Computed values

At the r²SCAN level, Ag₂ZnBr₄ [P4̄2m] shows a hole effective mass (harmonic mean over directions) of 1.004 m₀, a G_VRH of 4.11 GPa, an aggregate Young's modulus Y (VRH) of 11.35 GPa, an elastic modulus C11 of 20.54 GPa, an elastic modulus C12 of 10.47 GPa and an elastic modulus C13 of 16.57 GPa.
According to PBEsol, Na₂RaSnSe₄ [I4̄2m] (remark: doubtful) has a hole effective mass (harmonic mean over directions) of 1.028 m₀.
At the HSE06 level, Al₃InGa₆P₁₀ [P1] shows a hole effective mass (harmonic mean over directions) of 0.263 m₀ and a mixing energy relative to In₂Ga₃P₅ and Al₂Ga₃P₅ in the Imm2 structure of 0.691 meV per atom.
At the PBEsol level, Ga5AlP4As2 [Cm] shows a hole effective mass (harmonic mean over directions) of 0.192 m₀, a G_VRH of 48.43 GPa, an aggregate Young's modulus Y (VRH) of 120.8 GPa, a VRH Poisson's ratio of 0.247 and a Vickers hardness (empirical model) of 7.314 GPa.
According to r²SCAN, Rb₂SnBrCl₅ [I4mm] (remark: doubtful) has a hole effective mass (harmonic mean over directions) of 1.352 m₀.
At the PBEsol level, sodium azide [C2/m] shows a hole effective mass (harmonic mean over directions) of 2.311 m₀.
At the r²SCAN level, Ca₃Hf₂SnN₆ [C2/m] shows a hole effective mass (harmonic mean over directions) of 0.469 m₀, a G_VRH of 122.3 GPa, an aggregate Young's modulus Y (VRH) of 297.0 GPa, a mixing energy relative to CaHfN₂ and CaSnN₂ in the R3̄m structure of 42.16 meV per atom, a VRH Poisson's ratio of 0.214 and a speed of sound (longitudinal, polycrystalline) of 6.834 km/s.
At the PBEsol level, LiTaNb₂O₈ [P1̄] (remark: doubtful) shows a hole effective mass (harmonic mean over directions) of 2.238 m₀.
According to LAK, Li₄Hf₃TiRh₄Pb₄ [P4̄3m] has a hole effective mass (harmonic mean over directions) of 0.542 m₀, a median of the optical transition energies of 2.980 eV and a mixing energy relative to LiHfRhPb and LiTiRhPb in the F4̄3m structure of 1.116 meV per atom.
According to r²SCAN, SrMg₂Ti₂O₇ [Cm] (remark: doubtful) has a hole effective mass (harmonic mean over directions) of 1.999 m₀.
According to r²SCAN, Cu₄Al₄TeSe₃S₄ [P1] (remark: doubtful) has a hole effective mass (harmonic mean over directions) of 0.917 m₀.
At the rev-vdW-DF2 level, Li₂H₆SO₃ [Amm2] shows a hole effective mass (harmonic mean over directions) of 1.227 m₀.
According to r²SCAN, Ba2MnB2O6 [C2/m] (remark: not the ground state; doubtful) has a hole effective mass (harmonic mean over directions) of 1.898 m₀.
At the r2SCAN+D3(BJ)-ATM level, a 2D form of ZrSSe [Pmn2₁] (1 layer) shows a hole effective mass (harmonic mean over directions) of 0.235 m₀.
At the r²SCAN level, LaGaSe₂ [Pmc2₁] shows a hole effective mass (harmonic mean over directions) of 0.403 m₀.
According to MGGAC, PbFAt [P4/nmm] has a hole effective mass (harmonic mean over directions) of 0.765 m₀.